{"compound": "Ag1 Li3", "space_group": "Fm3̄m, #225", "system": "biaxially strained by +2.4% in the (001) plane, cell otherwise fixed", "method": "MACE-MPA-0 (machine-learned potential)", "ΔE vs. the undeformed cell [meV per atom]": 2.543, "mean in-plane stress σ∥ (positive = tensile) [GPa]": 0.960}
{"compound": "Co9 La1 Mg2", "space_group": "R3̄m, #166", "method": "PBEsol", "cell volume per atom [A^3/atom]": 13.2}
{"compound": "WMo3O12", "space_group": "Pm", "method": "rVV10", "cell volume per atom [A^3/atom]": 12.9}
{"compound": "B3NPAs", "space_group": "P3m1", "method": "PET-MAD-S 1.6 (machine-learned potential)", "K0 [GPa]": 188}
{"compound": "In6 S2 Se3 Te1", "system": "sheet", "method": "BLYP+D3", "calculated electronic band gap [eV]": 1.20}
{"compound": "Cu1 I1", "system": "sheet, uniaxially strained in-plane by +1.5%, normal to a shortest lattice vector", "method": "HSEsol", "EA [eV]": 2.43}
{"compound": "Al1 La2 Mn1 O6", "space_group": "P4/mmm, #123", "system": "16 GPa", "method": "PBE", "remark": "doubtful", "spin polarization P close to the Fermi level [%]": -54.77}
{"compound": "Bi2 Ca1 Mg2", "space_group": "P3̄m1, #164", "system": "+1% [11̄00] uniaxial strain, lateral dimensions fixed", "method": "r2SCAN0", "calculated direct band gap [eV]": 2.007}
{"compound": "Ge1 S1 Sn1 Te1", "space_group": "R3m, #160", "method": "MACE-MPA-0 (machine-learned potential)", "G_VRH [GPa]": 14.55, "isotropic Young's modulus in the Voigt–Reuss–Hill (VRH) scheme [GPa]": 38.32, "elastic stiffness coefficient c11 [GPa]": 66.64, "elastic stiffness coefficient c12 [GPa]": 24.28, "elastic stiffness coefficient c13 [GPa]": 25.74, "elastic stiffness coefficient c33 [GPa]": 38.87}
{"compound": "Co3 Cu4 Ni1", "space_group": "P4/mmm, #123", "method": "MACE-MPA-0 (machine-learned potential)", "lowest zone-centre optic mode frequency (negative when imaginary) [cm-1]": 74.86}
{"compound": "Cd1 Cr6 Ge1", "space_group": "Pm3̄, #200", "system": "biaxially strained by -1.6% in the (001) plane", "method": "PBEsol", "volumetric mass density [g/cc]": 8.492, "average distance from each atom to its closest neighbor [angstrom]": 2.216, "shortest center-to-vertex distance in the Cr coordination polyhedron [angstrom]": 2.064, "longest Cr bond length in the first coordination shell [angstrom]": 2.131, "strain component in the direction normal to (001) [%]": 1.071}
{"compound": "Al1 Ga2 O6 Sc1", "space_group": "R3, #146", "method": "PBE", "K0 [GPa]": 191}